Crystal, System, Theory, Remark, Solution energy (taking up wurtzite BeO and giving off monoclinic ZrO2) [eV per Be]
"m-ZrO₂ (1̄11) slab in vacuum (P21/c, 6 cation layers)", "Be-doped at the slab center, 1 Be on Zr sites and 1 oxygen vacancy per 44 Å², unpassivated", one-shot HSE06 on r2SCAN+rVV10 orbitals and geometries, not checked against measurements, 2.955